Simulation summary

We ran r2SCAN+U+rVV10 on orthorhombic CuO2Sr and found that its net moment is 0.00 μB/atom.
When Li6MgNi7O16 (space group P-1) is calculated with r2SCAN (remark: the magnetic order is undecided), the net moment is 0.00 μB/atom.